Calculated properties

| compound | system | functional | result |
|---|---|---|---|
| 4H-SiC | (P_Si + Mg_Si) complex, 4H polytype, charge +1, spin 1, on the quasi-cubic site of Si and the quasi-cubic site of Si, about C1 symmetry, nucleus: C with 3 Si at 1.85 to 1.87 Å and 1 Mg at 2.14 Å, 3.5 Å from the atom with the most spin | HSE | ¹³C isotropic hyperfine parameter a_iso 19.6 MHz; dipolar ¹³C hyperfine coupling constant T (A∥ = a_iso + 2T) 23.2 MHz; Voronoi atomic spin population ρ 0.492 electrons; s-orbital spin population in the atom's PAW sphere 0.014 electrons; site-projected net spin of p character (PAW sphere) 0.264 electrons |
| cubic diamond (C) | (Mg_C + Ge_C) complex, charge +1, spin 1/2, about Cs symmetry, nucleus: C with 4 C at 1.52 to 1.55 Å, 2.31 Å from the atom with the most spin, mean of 2 alike | PBEsol on HSE06 geometries | ¹³C isotropic hyperfine parameter a_iso 12.3 MHz; dipolar ¹³C hyperfine coupling constant T (A∥ = a_iso + 2T) 4.21 MHz; Voronoi atomic spin population ρ 0.029 electrons |